Computed values

Task: estimate the r2SCAN ΔSCF on r2SCAN+rVV10 geometries result for an N atom (bonded to 2 C and Zr, and to Hf of the surface; N-C 1.46 to 1.47 Å, N-Zr 2.30 Å, N-surface Hf 2.30 Å) of intact adsorbed ZrCp(NMe2)3 on clean (-111)-oriented monoclinic HfO2 surface (surface concentration Γ = 0.76 nm⁻²) (remark: not checked against measurements).
Answer: N 1s core-level binding-energy shift relative to N bonded to 2 C and Zr in gaseous ZrCp(NMe2)3, averaged over 3 such atoms 0.10 eV, initial-state part of the N 1s shift (relative to N bonded to 2 C and Zr in gaseous ZrCp(NMe2)3, a mean over 3 such atoms) 1.07 eV and final-state (screening) part of the N 1s shift (relative to N bonded to 2 C and Zr in gaseous ZrCp(NMe2)3, a mean over 3 such atoms) -0.97 eV

Task: estimate the r2SCAN ΔSCF result for F on N's site next to Sc on Ga's site in wurtzite GaN (P63mc) (charge +2, atom: N with 3 Ga at 1.94 to 1.96 Å and 1 Sc at 2.05 Å, 2.0 Å from the defect) (remark: such values missed their lab check).
Answer: ΔEB(N 1s) relative to the perfect crystal 0.44 eV, initial-state component of the nitrogen 1s XPS chemical shift, referenced to the defect-free host 0.43 eV and final-state relaxation contribution to the N 1s BE shift from the perfect-lattice value 0.01 eV

Task: estimate the PBEsol ΔSCF on r2SCAN+rVV10 geometries result for an N atom (bonded to 2 C and Mo, and to Si of the surface) of intact adsorbed Mo(NtBu)2(NMe2)2 on a-SiO2 with F coverage of 4.1 nm⁻² (surface concentration Γ = 0.69 nm⁻²) (remark: not checked against measurements; one small patch, and a learned potential made the glass; the surface is metastable, as it has a lower form).
Answer: ΔEB(N 1s) vs. N bonded to 2 C and Mo in gas-phase Mo(NtBu)2(NMe2)2 1.77 eV

Task: estimate the PBEsol ΔSCF on r2SCAN+rVV10 geometries result for an N atom (bonded to N, and to Ti of the surface) of intact adsorbed N2O on clean anatase TiO2(101) surface (surface concentration Γ = 0.86 nm⁻²) (remark: not checked against measurements; less sure, as electrons probably drifted into a level that the hole pulls down).
Answer: N 1s core-electron binding energy shift (ΔCEBE) relative to N bound to N in an isolated N2O molecule -1.21 eV

Task: estimate the PBEsol ΔSCF on r2SCAN+rVV10 geometries result for an N atom (in C6H18N3Si; bonded to 2 C and Si, and to Si of the surface; N-C 1.49 Å, N-Si 2.09 Å, N-surface Si 1.80 Å) of reacted SiH(NMe2)3 (split into C6H18N3Si (on N and Si) and H (on N)) on bare (0001)-oriented β-Si3N4 surface (surface concentration Γ = 0.67 nm⁻²) (remark: not checked against measurements; the surface is metastable, as it has a lower form; other products may be lower).
Answer: ΔBE(N 1s) vs. N bonded to 2 C and Si in SiH(NMe2)3(g) 1.18 eV

Task: estimate the r2SCAN ΔSCF on r2SCAN+rVV10 geometries result for an N atom (bonded to 2 C and Si, and to Cu of the surface) of intact adsorbed SiH3(NEt2) on clean (111) surface of copper (surface concentration Γ = 1.14 nm⁻²) (remark: not checked against measurements).
Answer: core-level N 1s binding-energy shift (relative to N bonded to 2 C and Si in gaseous SiH3(NEt2), after adding the adsorbate-free surface's work function) -0.39 eV, initial-state part of the N 1s shift (relative to N bonded to 2 C and Si in gaseous SiH3(NEt2), after adding the adsorbate-free surface's work function) 2.19 eV and final-state (screening) part of the N 1s shift (relative to N bonded to 2 C and Si in gaseous SiH3(NEt2), after adding the adsorbate-free surface's work function) -2.58 eV

Q: What does r2SCAN ΔSCF on r2SCAN+rVV10 geometries give for an N atom (in C9H17N2O3Zr; bonded to 2 C and Zr, and to Zr of the surface; one of 2 alike) of the adsorbed product of the step O-Zr(C5H5)(NMe2)2* + O3 → O-Zr(C5H5)(NMe2)(NMeCH2-OOOH)* (earlier: ZrCp(NMe2)3 binds at O-H and loses NMe2 as HNMe2) on hydroxylated (-111) surface of monoclinic ZrO2 with 4.5 bridging OH groups per nm² (surface concentration Γ = 0.75 nm⁻²) (remark: not checked against measurements; the product may have lower forms)?
A: The N 1s core-level binding-energy shift relative to N bonded to 2 C and Zr in gaseous ZrCp(NMe2)3, averaged over 3 such atoms is -0.08 eV, the initial-state part of the N 1s shift (relative to N bonded to 2 C and Zr in gaseous ZrCp(NMe2)3, a mean over 3 such atoms) is 0.96 eV and the final-state (screening) part of the N 1s shift (relative to N bonded to 2 C and Zr in gaseous ZrCp(NMe2)3, a mean over 3 such atoms) is -1.04 eV.

Task: estimate the HSE06 ΔSCF result for an N atom (bonded to 4 Si at 1.73 to 1.97 Å; 3.0 Å from the defect's centre; 4.1 Å into the amorphous Si3N4 from the interface at the N face (000-1) of Al0.25Ga0.75N) at interstitial H (charge -1; 5.4 Å into the amorphous Si3N4 from the interface at the N face (000-1) of Al0.25Ga0.75N) in a stack of Si3N4 on the polar faces of Al0.25Ga0.75N (remark: atoms' shifts narrowly missed their lab check; one small model of the interface; includes a wider rearrangement of the stack).
Answer: N 1s core-level shift (CLS) referenced to the same atom in the defect-free cell 1.23 eV

Q: What does PBEsol ΔSCF on HSE06 geometries give for an N atom (bonded to 2 Si at 1.65 to 1.66 Å with an angle of 142°; 3.3 Å from the defect's centre; 2.1 Å into the amorphous Si3N4 from the interface at the N face (000-1) of GaN) at an N vacancy (charge +1; 5.3 Å into the amorphous Si3N4 from the interface at the N face (000-1) of GaN) in a stack of slab of GaN with Si3N4-covered polar faces (remark: atoms' shifts narrowly missed their lab check; one small model of the interface; includes a wider rearrangement of the stack; atoms move off their sites; a bond of the stack has broken; includes this model's interface dipole)?
A: The ΔBE(N 1s) vs. the interior average of defect-free GaN is -1.46 eV, the initial-state component of the N 1s binding-energy shift, referenced to the average peak position inside the pristine GaN is -2.07 eV and the core-hole screening term in the nitrogen 1s photoemission shift from the mean line inside the GaN before the defect is introduced is 0.61 eV.

Q: What does PBEsol ΔSCF on r2SCAN+rVV10 geometries give for an N atom (in a molecule with no bond to the surface; bonded to 3 C; one of 2 alike) of intact adsorbed 1,3-dimethylimidazol-2-ylidene on Si(100)-(2×1) slab with one OH at the same end of every dimer in a row and one H at the opposite end (surface concentration Γ = 0.85 nm⁻²) (remark: not checked against measurements; the surface is metastable, as it has a lower form; at best metastable, as a reacted form is lower; less sure, as electrons probably drifted into a level that the hole pulls down)?
A: The core-level N 1s binding-energy shift relative to N bonded to 3 C in gaseous IMe is 0.20 eV.

Q: What does HSE06 ΔSCF on r2SCAN+rVV10 geometries give for an N atom (in C8H20N2OTa; bonded to C and Ta) of the adsorbed product of the step O-Ta(NtBu)(NEt2)2* + H2O → O-Ta(NtBu)(NEt2)(OH)* + HNEt2 (earlier: Ta(NtBu)(NEt2)3 binds at O-H and loses NEt2 as HNEt2) on amorphous InGaZnO4 with 6.9 OH per nm² (coverage 0.86 per nm²) (remark: not checked against measurements; one small patch, and a learned potential made the glass; the surface is metastable, as it has a lower form; the product may have lower forms)?
A: The core-level N 1s binding-energy shift (relative to N bonded to C and Ta in gaseous Ta(NtBu)(NEt2)3) is -0.70 eV.

Q: What does PBEsol ΔSCF on HSE06 geometries give for an N atom (bonded to 3 Ga at 1.85 Å; 2.1 Å from the defect's centre; 3.5 Å into the GaN from the interface at the N face (000-1) of GaN) at a Ga vacancy (charge -2; spin moment 1 μB; 4.2 Å into the GaN from the interface at the N face (000-1) of GaN) in a stack of Al2O3 on GaN(0001) (remark: atoms' shifts narrowly missed their lab check; one small model of the interface; the glass has partly ordered; the mean of any spin-split line)?
A: The ΔBE(N 1s) vs. the interior average of defect-free GaN is -2.03 eV.

Q: What does r2SCAN ΔSCF on r2SCAN+rVV10 geometries give for an N atom (in C6H19N3OTa; bonded to 2 C and Ta) of the adsorbed product of the step O-Ta(NMe2)4* + H2O → O-Ta(NMe2)3(OH)* + HNMe2 (earlier: Ta(NMe2)5 binds at O-H and loses NMe2 as HNMe2) on La2O3(0001) (hexagonal, hydroxylated, 10.0 OH/nm²) (surface concentration Γ = 0.83 nm⁻²) (remark: not checked against measurements; one of several forms of this termination; the surface is metastable, as it has a lower form; the product may have lower forms; a little less sure, as it converged slowly)?
A: The shift of the N 1s binding energy relative to N bonded to 2 C and Ta in gaseous Ta(NMe2)5, mean over 5 alike atoms is -2.01 eV and the final-state (screening) part of the N 1s shift relative to N bonded to 2 C and Ta in gaseous Ta(NMe2)5, a mean over 5 such atoms is -0.75 eV.

Task: estimate the PBEsol ΔSCF on r2SCAN+rVV10 geometries result for an N atom (bonded to 2 C and Hf, and to Mo of the surface; one of 2 alike) of intact adsorbed HfCp(NMe2)3 on Mo(110) with half a monolayer of O adsorbed at three-fold hollows in a (2×1) pattern (surface concentration Γ = 0.89 nm⁻²) (remark: not checked against measurements; at best metastable, as a reacted form is lower).
Answer: core-level N 1s binding-energy shift (relative to N bonded to 2 C and Hf in gaseous HfCp(NMe2)3, a mean over 3 such atoms, after adding the adsorbate-free surface's work function) 0.38 eV